Within r2SCAN+rVV10, antipolar orthorhombic (Pbca) HfO2 with Ba on 6.25% of the cation sites and compensating vacancies on 3.12% of the O sites (clamped to the polar phase's (111) plane at +2% biaxial strain, in its own lowest orientation, one quasi-random Hf30Ba2O62 cell) is found to have a volume per cation site of 34.44 Å³ and a mean in-plane stress (positive if tensile) of 6.9 GPa.
An In atom (bonded to 6 O; 2.82 Å from the defect) at interstitial H (charge +1; as a hydroxyl; nearest metals In at 2.7 Å, In at 2.8 Å, Zn at 2.9 Å, Zn at 2.9 Å and Ga at 3.1 Å) in amorphous In-Ga-Zn-O (In:Ga:Zn = 1:1:2) was studied in LAK on r2SCAN geometries (remark: such values missed their lab check, which had only other elements; a learned potential made the glass), where its quadrupole coupling C_Q of ¹¹⁵In equals 222 MHz.
Within r2SCAN+rVV10, a Pd interstitial defect (Pd_i) in α-GeSe [#62] is found to have a Bader charge of the Pd atom (defect charge +2) of -0.08 e, a Bader charge of the Pd atom (defect charge +1) of -0.13 e and a Bader charge of the Pd atom (defect charge 0) of -0.18 e.
Si-H bond oxidation by H2O2 with HCl in aqueous solution, Si(GeH3)3-H cluster model of SiGe (3 further explicit waters, etchant at 1 mol/L, its parts already together, one-step oxidation) was studied in PBE0-D3(BJ)/SMD//B3LYP-D4 (remark: this method missed its lab check), where its Gibbs energy of the reactant complex relative to the separated reactants (25 °C) equals 22.3 kJ/mol, its Gibbs energy of the transition state relative to the separated reactants (Si-O forms, H-O forms, Si-H breaks, O-O breaks and H transfer, 25 °C) equals 115.4 kJ/mol and its Gibbs energy of the product complex relative to the separated reactants (25 °C) equals -393.6 kJ/mol.
Al(C2H5)3* on Al3Ta(110) (Al-terminated) with 15.1 F per nm² pre-adsorbed (1.4 nm² cell) was studied in rev-vdW-DF2 (remark: the surface itself rearranges; the layer has a lower arrangement that the search missed; the search may have missed a lower arrangement of the layer; may include a further rebuilding of the surface), where its Al-C bond length within the adsorbate equals 2.00 Å and its longest C-C bond length within the adsorbate equals 1.54 Å.
A Si atom occupying a Zr lattice site adjacent to a Cl atom occupying an O lattice site (Si_Zr–Cl_O) in m-ZrO2 (charge -1, on the O site with 3 Zr at 2.05 to 2.16 Å) was studied in DFT-r2SCAN, where its Bader charge of O (one atom 3.1 Å from the defect's centre) equals -1.50 e, its Bader charge of O (one atom 3.2 Å from the defect's centre) equals -1.28 e, its Bader charge of Zr (one atom 3.4 Å from the defect's centre) equals 2.60 e, its Bader charge of Zr (one atom 3.5 Å from the defect's centre) equals 2.66 e, its Bader charge of O (one atom 3.5 Å from the defect's centre) equals -1.30 e and its Bader charge of Zr (one atom 3.6 Å from the defect's centre) equals 2.63 e.
the second transition state for In–O bond cleavage in the In2O3 cluster model InCl2(H2O)-OIn(OH)2(H2O) by HF and H3O⁺ in aqueous solution (3 further explicit waters, etchant at 1 mol/L, its parts already together, a path on which the metal first binds the new group; at this point: In-O breaks) was studied in B3LYP-D4/C-PCM, where its In-O distance (bond to the leaving group) equals 3.079 Å and its magnitude of the imaginary frequency equals 84 cm-1.
Within LAK with a full core hole on r2SCAN geometries, an O atom (of a hydroxyl; neighbours Ga at 1.96 Å (which has 4 O), Zn at 2.04 Å (5 O), In at 2.52 Å (6 O); H at 0.984 Å; 0.98 Å from the defect) at interstitial H (charge +1; as a hydroxyl; nearest metals Ga at 2.4 Å, Zn at 2.5 Å, In at 2.9 Å, Zn at 2.9 Å and Zn at 3.0 Å) in low-density amorphous structure of InGaZnO4 at 5.24 grams per cubic centimetre (1 eV broadening, energy scale calibrated to ZnO's measured peak) (remark: such values missed their lab check; a learned potential made the glass; includes a lasting rearrangement of the glass) is found to have an onset of the O K-edge absorption (where the cross-section reaches 0.25 Mb) of 534.01 eV, a centroid of the O K-edge absorption (over 528 to 548 eV) of 539.32 eV and a peak energy of the O K-edge absorption (the only peak) of 537.0 eV.
Within RPBE//r2SCAN+rVV10, the ligand transfer F* + Al(C2H5)3 → C2H5* + AlF(C2H5)2, which hands C2H5 to a top Al atom (originally bonded to 2 O and 2 F) on fluorinated α-Al2O3(0001) with 10.2×10¹⁴ F/cm² (1.37 nm² cell) (remark: r2SCAN+rVV10 missed its lab check on barriers; a higher saddle may lie on the way; a more strongly bound state lies off this path; the starting site has a lower form) is found to have an overall barrier (largest rise from any state to a later one, desorption included) of 0.30 eV.
Within optB88-vdW//rev-vdW-DF2, SiH3 on N(CH3)2-covered, Si-terminated TaSi2(10-12) (N(CH3)2 coverage 3.9 nm⁻²) (1.53 nm² cell) (remark: the same calculation in rev-vdW-DF2 missed its lab check on clean surfaces; the surface itself rearranges; the layer rearranges into a higher form than its reference, and a lower one may exist) is found to have a formation energy (against SiH4(g) and H2(g)) of -0.21 eV and a change in adsorption energy from the clean surface (positive if weaker) of 0.61 eV.
substitutional lithium on an titanium site in a-Ti35Al15N50 (mean over sites) was studied in DFT-r2SCAN (remark: not checked against measurements; a learned potential made the glass; only 1 site gave a value; sites were chosen for an easy hop of the host's atom), where its barrier to hop into a neighbouring Ti vacancy equals 0.33 eV.
gaseous SiBrI2 (name: bromodiiodosilyl radical) was studied in binary-encounter-Bethe (BEB) theory on G0W0 levels//ωB97X-D3(BJ) (remark: not checked against measurements), where its total electron-impact ionization cross section at 70 eV equals 18.4 Å², its total electron-impact ionization cross section at 100 eV equals 16.7 Å², its total electron-impact ionization cross section at 200 eV equals 12.0 Å², its total electron-impact ionization cross section at 500 eV equals 6.56 Å² and its total electron-impact ionization cross section at 1000 eV equals 3.85 Å².
Randomly placed Zn atoms on Rh sites in Rh [Fm-3m] (2.9 per 100 lattice sites) was studied in DFT-PBEsol, where its density equals 12.6 g/cm³ and its volume change from the perfect crystal with as many sites (uncertain by 0.5 points or more) equals -0.1 %.
Within harmonic transition-state theory on rev-vdW-DF2, the reaction TiCpCl3* → TiCpCl2* + Cl* on Al-terminated Al3Ti(110) precovered with 2.9 CH3CH(CH2)CH3 per nm² (1.4 nm² cell) (remark: this method missed its lab check on clean surfaces' barriers; the layer rearranges into a higher form than its reference, and a lower one may exist; the search may have missed a lower arrangement of the layer; any barrier to entering the layer is left out; may be too fast, as any rise to the separated fragments isn't counted) is found to have a log10 of the reaction probability per collision from the gas (300 °C, if the layer doesn't block it) of -2.6.
Ag on the Al site at the Σ3 (111)[1-10] symmetric tilt grain boundary of CsCl-type RuAl (1.62 solute atoms per nm²) was studied in PBEsol + Landauer transport (remark: the same calculation in r2SCAN missed its lab check on pure metals' clean boundaries; may not be converged), where its specific resistance added to the clean boundary's equals -0.26 fΩ m², its specific resistance equals 1.24 fΩ m², its mean electron reflection probability equals 63.2 % and its Landauer conductance per area equals 0.5098 ×10¹⁵ S/m².
The removal of one surface atom as WBr(g) on Br-adsorbed W(110) (θ = 10.6 Br/nm², initially adsorbate-free surface) (0.85 nm² cell) was studied in r2SCAN+rVV10 (remark: not checked against measurements; an upper bound), where its removal energy (at the easiest site found, with any ligands taken from the surface) equals 8.02 eV.
Within DFT-HSE06, Cu on Ga's site near the interface of amorphous Al2O3 on amorphous InGa3Zn2O8 (0.4 Å into the amorphous InGa3Zn2O8 from interface 1, at a site bonded to 4 O) (remark: one site in one model; a metastable level; includes a wider rearrangement of the stack; not converged with the cell's size; its depth differs with its charge) is found to have a transition level above valence band of amorphous InGa3Zn2O8 (+3/0) of 1.02 eV, a transition level above valence band of amorphous InGa3Zn2O8 (+2/+1) of 1.71 eV, a transition level below conduction band of amorphous InGa3Zn2O8 (+2/+1) of 1.15 eV, a transition level above valence band of amorphous Al2O3 (+2/+1) of 1.45 eV and a transition level below conduction band of amorphous Al2O3 (+2/+1) of 3.99 eV.
Within r2SCAN+rVV10, a bilayer of BiTeI (Te-Bi-I from the bottom) on BiTeI (I-Bi-Te from the bottom) sliding from AcB CbA to AcB AcB stacking (sites lettered from the bottom, anions in capitals) (remark: not checked against measurements) is found to have a peak interlayer shear stress (out of AcB AcB stacking) of 385 MPa.
A Hf atom (bonded to 6 O at 1.97 to 2.34 Å and 1 H at 2.03 Å; bonded to the added H; 1.2 Å into the amorphous HfO2 from the SiO2/HfO2 interface nearest the channel's lower face) at interstitial H (charge -1; 0.6 Å into the amorphous SiO2 from the SiO2/HfO2 interface nearest the channel's lower face) in a stack of (110) silicon with HfO2 over an interlayer of SiO2 was studied in r2SCAN ΔSCF on HSE06 geometries (remark: atoms' shifts narrowly missed their lab check; one small model of the interface; without the defect, a final state kept from drawing electrons into an empty level; a final state kept from drawing electrons into an empty level; the frozen core made Hf's shifts 21% too large in test molecules), where its core-level Hf 4f binding-energy shift (relative to the same atom without the defect) equals -0.62 eV.
A P atom occupying a Si lattice site adjacent to an Al atom occupying a Si lattice site (P_Si–Al_Si) in Si2N2O [#36] (charge +1, spin 1/2, about C1 symmetry, nucleus: Si with 1 O at 1.61 Å and 3 N at 1.70 to 1.77 Å, 1.77 Å from the atom with the most spin) was studied in DFT-HSE06, where its net spin on the atom (in its Voronoi cell) equals -0.006 electrons, its net s spin on the atom (in its PAW sphere) equals -0.003 electrons, its net p spin on the atom (in its PAW sphere) equals -0.009 electrons and its net d spin on the atom (in its PAW sphere) equals 0.001 electrons.
P_Si in the vicinity of the HfO2/Si(001) interface (0.4 Å into the Si from interface 1, the upper (001) face of Si against HfO2) was studied in DFT-HSE06 (remark: one site in one model; shallow levels aren't counted; includes a wider rearrangement of the stack), where its stable charge with the Fermi level at the VBM of Si equals 1 e and its stable charge with the Fermi level at the CBM of Si equals -1 e.
Within DFT-HSE06, Cl on O's site in amorphous In-Ga-Zn oxide (In:Ga:Zn = 1:3:6) (at an O site originally bonded to Ga at 1.84 Å, Zn at 1.99 Å, Zn at 2.01 Å, Zn at 2.07 Å) (remark: a learned potential made the glass; not checked against measurements; one site in one model) is found to have a Fermi level, counted upwards from the conduction band minimum, at which the ion takes two electrons and parts into a neutral O vacancy and a distant ion (charge +1) of 0.27 eV.
Within ωB97X-D3(BJ), the gas-phase silylation Ti(CH3)2Cp2 + Si2H6 → Ti(SiH3)(CH3)Cp2 + SiH3CH3 is found to have a Ti-C distance (reacting bond in the first reactant) of 2.14 Å, a Ti-C Mayer bond order (reacting bond in the first reactant) of 1.11, a Hirshfeld charge on the Ti in the first reactant of 0.34 e, a Si-Si distance (reacting bond in the second reactant) of 2.33 Å, a Si-Si Mayer bond order (reacting bond in the second reactant) of 0.95 and a Hirshfeld charge on the Si at the reaction site in the second reactant of 0.2 e.
Si on Hf's site next to Zr on Hf's site in HfO2 [Pca21] (charge -1, spin 1/2, about C1 symmetry, nucleus: Zr with 7 O at 2.06 to 2.26 Å, part of the defect, 3.26 Å from the atom with the most spin) was studied in DFT-HSE06 (remark: the electron may be partly the host's own; the isotropic part lacks core polarization), where its axial ⁹¹Zr hyperfine coupling b (A∥ = a + 2b) equals 0.14 MHz.